Compound; Space group; Theory; Result
CuSc2(P2O7)2; P21/c, no. 14; r2SCAN shifted to the HSE06 gap; "long-wavelength refractive index 1.60; electronic part of the relative permittivity (εel) 2.56; refractive index at a wavelength of 589 nm 1.62; Δn(λ → ∞) 0.023; birefringence Δn at 589 nm 0.026; νd 51"
Cs3Ag2I2Br3; I4/mmm, no. 139; r2SCAN shifted to the HSE06 gap with spin–orbit coupling; "long-wavelength refractive index 1.82; electronic part of the relative permittivity (εel) 3.31; refractive index at a wavelength of 589 nm 1.87; Δn(λ → ∞) 0.050; birefringence Δn at 589 nm 0.067; threshold energy for direct absorption of 1 per micrometer 3.65 eV"
GaTiTaO6; P42nm; r2SCAN shifted to the HSE06 gap; "long-wavelength refractive index 2.22; electronic part of the relative permittivity (εel) 4.91; refractive index at a wavelength of 589 nm 2.29; Δn(λ → ∞) 0.126; birefringence Δn at 589 nm 0.133; νd 24"
Na4VO4(OH); Pnma, no. 62; r2SCAN shifted to the HSE06 gap; "long-wavelength refractive index 1.69; electronic part of the relative permittivity (εel) 2.84; refractive index at a wavelength of 589 nm 1.72; Δn(λ → ∞) 0.009; birefringence Δn at 589 nm 0.009; νd 32"
Li3Tl3CdCl8; R-3m, no. 166; r2SCAN+rVV10 shifted to the HSE06 gap; "long-wavelength refractive index 1.95; electronic part of the relative permittivity (εel) 3.79; refractive index at a wavelength of 589 nm 2.01; Δn(λ → ∞) 0.071; birefringence Δn at 589 nm 0.077; νd 22"
C14H14IN3O2; P-1, no. 2; r2SCAN+rVV10 shifted to the HSE06 gap; "long-wavelength refractive index 1.78; electronic part of the relative permittivity (εel) 3.18; refractive index at a wavelength of 589 nm 1.83; Δn(λ → ∞) 0.255; birefringence Δn at 589 nm 0.283; νd 24"
CoGeTe; Pbca, no. 61; r2SCAN shifted to the HSE06 gap; "long-wavelength refractive index 4.60; electronic part of the relative permittivity (εel) 21.1; refractive index at a wavelength of 589 nm 5.16; Δn(λ → ∞) 0.314; birefringence Δn at 589 nm 0.805; threshold energy for direct absorption of 1 per micrometer 1.09 eV"
CaAl2S4; Pnma; r2SCAN shifted to the HSE06 gap; "long-wavelength refractive index 2.18; electronic part of the relative permittivity (εel) 4.75; refractive index at a wavelength of 589 nm 2.25; Δn(λ → ∞) 0.053; birefringence Δn at 589 nm 0.061; νd 23"
ordered Cs1.5Rb0.5RhO3; C2/m, no. 12; r2SCAN+rVV10 shifted to the HSE06 gap; "long-wavelength refractive index 1.88; electronic part of the relative permittivity (εel) 3.54; refractive index at a wavelength of 589 nm 2.09; Δn(λ → ∞) 0.342; birefringence Δn at 589 nm 1.195; threshold energy for direct absorption of 1 per micrometer 2.04 eV"
BaCo(SO4)2; P-1; r2SCAN+U shifted to the HSE06 gap; "long-wavelength refractive index 1.64; electronic part of the relative permittivity (εel) 2.70; refractive index at a wavelength of 589 nm 1.66; Δn(λ → ∞) 0.032; birefringence Δn at 589 nm 0.033; νd 68"
Rb2Y4Cu4S9; C2/m; r2SCAN shifted to the HSE06 gap; "long-wavelength refractive index 2.46; electronic part of the relative permittivity (εel) 6.03; refractive index at a wavelength of 589 nm 2.65; Δn(λ → ∞) 0.112; birefringence Δn at 589 nm 0.163; threshold energy for direct absorption of 1 per micrometer 2.94 eV"
Na3NiRh3S8; R-3m; r2SCAN shifted to the HSE06 gap; "long-wavelength refractive index 3.15; electronic part of the relative permittivity (εel) 9.90; refractive index at a wavelength of 589 nm 3.59; Δn(λ → ∞) 0.718; birefringence Δn at 589 nm 1.103; threshold energy for direct absorption of 1 per micrometer 1.37 eV"